* FeCoC2O6 (R-3), -0.8% biaxial strain in the (0001) plane: LDA cell parameter a 4.562 Å, cell length c 14.50 Å, calculated density 4.476 g/cc, average distance from each atom to its closest neighbor 1.439 Å, minimum distance from O to its nearest neighbors 1.288 Å, distance from O to its farthest first-shell neighbor 1.288 Å
* Pb1 Se2 Sn1 Te1 (R3m): rVV10 cell parameter a 4.236 Å, cell length c 29.11 Å, calculated density 6.733 g/cc, average distance from each atom to its closest neighbor 2.949 Å
* InAlSb2 (P-4m2), -0.75% biaxial strain in the (001) plane: PBE cell parameter a 4.508 Å, cell length c 6.465 Å, calculated density 4.871 g/cc, average distance from each atom to its closest neighbor 2.742 Å, minimum distance from Al to its nearest neighbors 2.709 Å, distance from Al to its farthest first-shell neighbor 2.709 Å
* Zr4CAs4 (I4/mmm): PBEsol cell parameter a 4.639 Å, cell length c 21.56 Å, calculated density 4.843 g/cc, average distance from each atom to its closest neighbor 2.505 Å, minimum distance from As to its nearest neighbors 2.590 Å, distance from As to its farthest first-shell neighbor 2.832 Å
* O4 Ru1 Sr1 Zn1 (I4mm): PBEsol cell parameter a 3.767 Å, cell length c 12.27 Å, calculated density 6.065 g/cc, average distance from each atom to its closest neighbor 1.961 Å
* Al2 As1 Ga4 P5 (Cm), +1% equibiaxial strain in (001): PBEsol cell parameter a 14.53 Å, cell length b 3.907 Å, cell length c 9.176 Å, calculated density 3.732 g/cc, average distance from each atom to its closest neighbor 2.370 Å, minimum distance from Al to its nearest neighbors 2.363 Å
* Hf3TiC4 (Pmmm), -1% biaxial strain in the (001) plane: PBEsol cell parameter a 3.178 Å, cell length b 4.496 Å, cell length c 6.448 Å, calculated density 11.38 g/cc, average distance from each atom to its closest neighbor 2.238 Å, minimum distance from C to its nearest neighbors 2.224 Å
* Bi2 Ni3 Sn2 (C2/m): PBEsol cell parameter a 12.41 Å, cell length b 4.085 Å, cell length c 5.446 Å, calculated density 10.42 g/cc, average distance from each atom to its closest neighbor 2.626 Å, angle between the a and c axes of the conventional cell 106.4 °
* AgCoO2 (silver cobalt oxide) (P4/mmm), at a pressure of 8 GPa: PBE (remark: not the ground state) cell parameter a 3.072 Å, cell length c 4.588 Å, calculated density 7.625 g/cc, average distance from each atom to its closest neighbor 2.172 Å, minimum distance from Ag to its nearest neighbors 2.172 Å, distance from Ag to its farthest first-shell neighbor 2.294 Å
* C1 Ge1 Si1 Sn1 (P3m1), +1.2% [0001] uniaxial strain: PBEsol cell parameter a 3.699 Å, cell length c 6.248 Å, calculated density 5.191 g/cc, average distance from each atom to its closest neighbor 2.106 Å, minimum distance from Sn to its nearest neighbors 2.257 Å, distance from Sn to its farthest first-shell neighbor 2.257 Å
* Se (P3121), -1.2% biaxial strain in the (0001) plane: PBE+D3(BJ) cell parameter a 3.994 Å, cell length c 5.169 Å, calculated density 5.510 g/cc, average distance from each atom to its closest neighbor 2.451 Å, minimum distance from Se to its nearest neighbors 2.451 Å, distance from Se to its farthest first-shell neighbor 2.451 Å; vs measured: unstrained Se (P3121): a = 4.364 Å (300 K); unstrained Se (grey, P3121): density = 4810 kg/m³
* Ge1 N8 Si5 (Pm), -3.6% equibiaxial strain in (001): PBE cell parameter a 7.438 Å, cell length b 2.849 Å, cell length c 7.831 Å, calculated density 3.697 g/cc, average distance from each atom to its closest neighbor 1.725 Å, minimum distance from Ge to its nearest neighbors 1.793 Å
* Al1 Br1 N1 Na1 (R3m), at a pressure of 3 GPa: PBEsol cell parameter a 3.739 Å, cell length c 20.41 Å, calculated density 2.901 g/cc, average distance from each atom to its closest neighbor 2.072 Å, minimum distance from N to its nearest neighbors 1.686 Å, distance from N to its farthest first-shell neighbor 1.686 Å
* Cr1 Na2 O3 Rb1 (Pnma): PBE+U cell parameter a 6.759 Å, cell length b 6.531 Å, cell length c 10.28 Å
* Al2 Ni1 Rh1 (P4/mmm), -1.2% [001] uniaxial strain: PBE cell parameter a 2.974 Å, cell length c 5.800 Å, calculated density 6.979 g/cc, average distance from each atom to its closest neighbor 2.537 Å, minimum distance from Rh to its nearest neighbors 2.589 Å, distance from Rh to its farthest first-shell neighbor 2.589 Å
* Ge1 Se2 Sn1 (Pmn2_1), +0.8% equibiaxial strain in (010): rev-vdW-DF2 cell parameter a 4.065 Å, cell length b 11.24 Å, cell length c 4.488 Å, calculated density 5.659 g/cc, average distance from each atom to its closest neighbor 2.686 Å, minimum distance from Ge to its nearest neighbors 2.584 Å